Calculated properties

monoclinic Li2V(PO4)F2 (P21/m), element: Li
functional: r2SCAN+U
theoretical electronic band gap of the fully Li-deintercalated structure: 1.66 eV